First-principles data

| Crystal | Space group | System | Functional | Result |
|---|---|---|---|---|
| cubic PdAlSn | F$\bar{4}$3m, #216 | - | RPA@r2SCAN | ΔH$_{f}$ -0.5 eV/atom |
| monoclinic ordered Mg$_{0.25}$Cd$_{0.75}$S$_{0.75}$Se$_{0.25}$ | Pm, #6 | - | r2SCAN meta-GGA | V/N 26 Å3/atom |
| rhombohedral RbZn$_{2}$BO$_{3}$Cl$_{2}$ | R32, #155 | - | r2SCAN+D4 | ΔH$_{f}$ -2.1 eV/atom |
| orthorhombic ordered AlP$_{0.5}$As$_{0.5}$ | Pmc2$_{1}$, #26 | +1.5% uniaxial strain along [100], other dimensions held | PET-OMat-S (machine-learned potential) | energy difference ΔE with respect to the unstrained lattice 2.089 meV atom⁻¹; uniaxial tensile stress (negative in compression) 1.991 GPa |